| formula | case | functional | remark | result |
|---|---|---|---|---|
| reaction cyclo[CH2CH2CH2CHCHCH]* → chd* + H* on Si-terminated C49-TiSi2(021) (axes a < c < b) | chd: 1,3-cyclohexadiene | optB88-vdW//rev-vdW-DF2 | not checked against measurements; the surface itself rearranges | reaction energy (each species adsorbed separately) 0.18 eV |
| 4H-SiC(0001) that is otherwise covered with H | reaction SiH2(g) → SiH2* (addition to dangling bonds; one Si atom bonds to the bare site) at a bare Si atom, neighbouring Si capped by H, 0.98 nm² simulation cell | ωB97M-V//r2SCAN+rVV10 | not checked against measurements; a structure isn't fully relaxed | reaction energy (from the separated reactants to the product) -2.59 eV |
| cleavage of hydrogen from surface-bound CH$_{3}$N, with CH$_{2}$N and H both staying adsorbed, on TaSi$_{2}$(10$\bar{1}$2) terminated by silicon | - | rev-vdW-DF2 | not checked against measurements; the surface itself rearranges | reaction energy (each species adsorbed separately) 0.38 eV |
| reaction CH$_{2}$CH(CH)O* + O* → CH$_{2}$CH(C)O* + OH* on the Mo(321) surface | - | RPBE//rev-vdW-DF2 | not checked against measurements | reaction energy (each species adsorbed separately) -0.28 eV |
| amorphous Si$_{3}$N$_{4}$ film surface with NH$_{2}$ and NH site densities of 4.3 and 4.3 nm⁻², respectively | reaction BuCCH → C6H10* (in which the surface's Si-N bond parts; BuCCH = 1-hexyne), 1.16 nm² surface unit cell | optB88-vdW//r2SCAN+rVV10 | not checked against measurements; its edge-sharing tetrahedra may be unusually reactive; one patch of a glass that a learned potential made; the slab has a lower form | reaction energy (from the separated reactants to the adsorbed products) -1.76 eV |
| SiH$_{3}$CH$_{3}$(ads) → SiH$_{2}$CH$_{3}$(ads) + H(ads) on the Cu(111) surface | - | RPBE//rev-vdW-DF2 | not checked against measurements | reaction energy (each species adsorbed separately) -0.39 eV |
| the reaction RuO(Cp)* → Ru(Cp)* + O* on Ru(0001) | - | RPBE//rev-vdW-DF2 | this method puts whole depositions too far uphill | reaction energy (each species adsorbed separately) -0.65 eV |
| Si(110), with one H on each top Si atom | reaction Si-H* + SiHCl3 → Si-Cl* + SiH2Cl2, 1.25 nm² cell | HSE06-D3(BJ)//r2SCAN+rVV10 | not checked against measurements | reaction energy (from the separated reactants to the adsorbed products) -0.42 eV; reaction energy (from the separated reactants to the separated products) -0.03 eV; desorption energy of the gaseous product 0.39 eV |